Simulation summary

tetragonal ScAg4 in I4/m by HSE03 → calculated electronic band gap 0.00 eV
orthorhombic Cu3Au3Ag2In6Sn2 in Fmm2 by r²SCAN → calculated electronic band gap 0.00 eV
orthorhombic GeSeTe in Pmm2, two-dimensional crystal, layer count 5 by PBEsol+D3 → calculated electronic band gap 0.00 eV
monoclinic SrPSe3 in P21/c, (110)-oriented surface, 9.2 Å thick by HSE06 (remark: doubtful: the gap is so narrow that the bands may be crossed or inverted) → calculated electronic band gap 0.04 eV
rhombohedral CdGa4Sb4S in R3m, (11-20)-oriented surface, 8.6 Å thick by r²SCAN → calculated electronic band gap 1.11 eV
rhombohedral Zr4C3P in R-3m, (11-20)-oriented surface, 6.7 Å thick by HSE06 → calculated electronic band gap 0.00 eV
Hf6GaSb2 in P-62m by HSE06 → calculated electronic band gap 0.00 eV
AuBi, (001) surface slab, ~12 Å thick, outermost Au replaced by Pd by HSE12s+SOC → calculated electronic band gap 0.00 eV
rhombohedral BeHgS2 in R3m, (11-20)-oriented surface, 5.6 Å thick by HSE12 → calculated electronic band gap 3.09 eV
rhombohedral Ti6Zn7 in R-3m by r²SCAN → calculated electronic band gap 0.00 eV
BaRh2In5 in Immm, (010) surface, 11.7 Å film by HSE06 → calculated electronic band gap 0.00 eV
L21 TaRu2Al by PBEsol+DMFT → calculated electronic band gap 0.00 eV